DFT results

AgBO2 (I-42d) | HSE06+D3 | formation energy: -1.48 eV/atom
Ba2C2N2NbTa (Pmma) | r²SCAN | density: 7.12 g/cm³ | energy above competing phases: 46 meV/atom | cohesive energy: 6.27 eV/atom | states at Fermi level: 0.08 per eV per atom
N2Pt7Ti9 (Pm-3m) | r²SCAN (remark: the magnetic order is undecided) | net magnetic moment: 0.00 μB/atom
perovskite BaS3Zr | r²SCAN | volume: 24.8 Å³/atom
InO6TeTl (P321) | the study of doping limits (r2SCAN+rVV10, against HSE06's band edges) | p-type doping limit above the valence-band top: 1.63 eV | n-type doping limit below the conduction-band bottom: -1.86 eV
S20Zn21 (Cm), neutral missing Zn atom (v_{Zn}) | r²SCAN | change of the net moment by a vacancy: 0.00 μB
KNa11Rh6F36 (P1) | HSE06 | computed band gap: 2.25 eV
BaLaO32Rb31Ti7 (P1) | r2SCANh | computed band gap: 3.38 eV